{"compound": "Ca2OSe", "space_group": "I-42d", "method": "DFT (PBEsol)", "calculated direct band gap [eV]": 2.919}
{"compound": "GaBP2", "space_group": "R3m", "system": "+1% biaxial strain in the (0001) plane", "method": "DFT (PBEsol)", "strain energy E_s [meV per atom]": 2.319, "mean in-plane stress (negative in compression) [GPa]": 2.373}
{"compound": "Cs-Ca-Mg-Bi compound Cs2CaMgBi2", "space_group": "P-4m2", "method": "r2SCAN0", "calculated band gap E_g [eV]": 2.0}
{"compound": "Zn6S3Se2Te", "space_group": "P3m1", "system": "+1.5% biaxial strain in the (0001) plane", "method": "HSE06 hybrid DFT", "lattice parameter along the a axis [Å]": 4.044, "lattice parameter c [Å]": 19.44, "calculated density [g/cm3]": 4.669, "avg. NN distance r_NN [Å]": 2.414, "minimum first-shell distance around Zn [Å]": 2.356, "longest Zn bond length in the first coordination shell [Å]": 2.661}
{"compound": "CaSnO3 (calcium tin oxide)", "space_group": "Imma", "method": "DFT (PBEsol)", "energy difference ΔE with respect to the R-3 phase [meV per atom]": 29.57}
{"compound": "CSi2", "space_group": "C2/m", "method": "HSE06 hybrid DFT", "remark": "doubtful: it includes the strain energy of another functional's geometry", "ΔE_f [eV atom⁻¹]": 0.3}
{"compound": "Ta-Mo compound TaMo6", "space_group": "R-3m", "system": "+2% biaxial strain in the (0001) plane", "method": "optB88-vdW", "density of electronic states g(E) within roughly 0.2 eV on either side of the Fermi level [states/eV per atom]": 0.552, "strain energy E_s [meV per atom]": 14.70, "mean in-plane stress (negative in compression) [GPa]": 7.307}
{"compound": "GeO", "space_group": "P4/nmm", "method": "rVV10", "maximum zone-centre phonon frequency ω_max of the modelled cell [cm-1]": 519.7}
{"compound": "indium aluminum arsenide (In2AlAs3)", "space_group": "P63mc", "method": "DFT (PBEsol)", "average volume per atom [Å³/atom]": 26}
{"compound": "IrPdNi2Si2", "space_group": "P4mm", "method": "r2SCAN+SOC", "density of electronic states g(E) within roughly 0.2 eV on either side of the Fermi level [states/eV per atom]": 0.363}
{"compound": "Ta-Fe-Rh compound Ta3FeRh2", "space_group": "P4/mmm", "system": "on the lattice of Hf3FeRh2", "method": "DFT-LDA", "density of electronic states g(E) within roughly 0.2 eV on either side of the Fermi level [states/eV per atom]": 1.168, "spin polarization near the Fermi level [%]": 17.75, "maximum local spin moment [μ_B]": 1.512}
{"compound": "ScGeTe3", "space_group": "P-31m", "system": "on the lattice of ScSiTe3", "method": "HSE06+D3(BJ)", "remark": "without LO-TO splitting", "highest optical phonon frequency at Γ [cm-1]": 316}